{"compound": "SrZn2F6", "space_group": "C2/m", "method": "DFT-r2SCAN", "m_e* [m_e]": 0.55}
{"compound": "CaBePH", "space_group": "P3m1, No. 156", "method": "TASK", "m_e* [m_e]": 0.51}
{"compound": "KInCl3", "space_group": "R3, No. 146", "method": "MS0", "m_e* [m_e]": 0.63}
{"compound": "AgGa3As2Te2", "space_group": "P-4m2, No. 115", "method": "v2-sregTM", "remark": "doubtful: the gap is so narrow that the bands may be inverted", "m_e* [m_e]": 0.03}
{"compound": "CsLiCdO2", "space_group": "P3m1", "method": "DFT-r2SCAN", "m_e* [m_e]": 0.32}
{"compound": "Al2B6N5P3", "space_group": "P3m1", "method": "TASK", "remark": "doubtful", "m_e* [m_e]": 0.61}
{"compound": "MgWS4", "space_group": "C2/c, No. 15", "method": "rVV10", "m_e* [m_e]": 0.82}
{"compound": "K2Ta2SeS3", "space_group": "P3m1, No. 156", "method": "DFT-PBEsol", "m_e* [m_e]": 0.73}
{"compound": "K2LiScI5Br", "space_group": "Cm", "method": "DFT-PBEsol", "remark": "doubtful", "m_e* [m_e]": 1.67}
{"compound": "K2ZrClI3Br2", "space_group": "Cm, No. 8", "method": "DFT-r2SCAN", "remark": "doubtful", "m_e* [m_e]": 1.44}
{"compound": "rock-salt cesium fluoride", "system": "+1.5% biaxial strain in the (001) plane", "method": "vdW-DF2", "m_e* [m_e]": 0.41}
{"compound": "GaAsS4", "space_group": "I-4", "method": "TM", "m_e* [m_e]": 0.67}
{"compound": "BeMn3S4", "space_group": "Cm, No. 8", "method": "DFT-HSE06", "remark": "doubtful", "m_e* [m_e]": 1.43}
{"compound": "K2HSCl", "space_group": "P21/m", "method": "DFT-PBEsol", "m_e* [m_e]": 0.43}
{"compound": "Cd6S3Se2Te", "space_group": "P3m1", "method": "r²SCAN+rVV10", "m_e* [m_e]": 0.11}
{"compound": "Pb2CdO2I2", "space_group": "C2/m", "method": "r²SCAN+rVV10", "remark": "doubtful", "m_e* [m_e]": 0.44}
{"compound": "InGaP2O8", "space_group": "C2, No. 5", "method": "DFT-PBEsol", "m_e* [m_e]": 0.61}
{"compound": "ordered Ga0.5Al0.5Sb", "space_group": "I-42d, No. 122", "method": "DFT-r2SCAN", "m_e* [m_e]": 0.16}
{"compound": "Sc4S4TeSe", "space_group": "C2/m, No. 12", "method": "DFT-PBEsol", "m_e* [m_e]": 0.56}
{"compound": "K5AgO2Te", "space_group": "P4/mmm", "method": "DFT-HSE06", "remark": "doubtful", "m_e* [m_e]": 0.60}
{"compound": "Rb2Li2ThO4", "space_group": "C2/m, No. 12", "method": "r²SCAN+D3(BJ)-ATM", "m_e* [m_e]": 0.49}
{"compound": "KRbPdH2", "space_group": "Cmcm, No. 63", "method": "EV93", "m_e* [m_e]": 0.39}
{"compound": "Ge5SSe3Te", "space_group": "I4mm, No. 107", "method": "vdW-DF-cx", "m_e* [m_e]": 0.21}
{"compound": "CaLa2SnO6", "space_group": "R3", "method": "DFT (LDA)", "m_e* [m_e]": 0.58}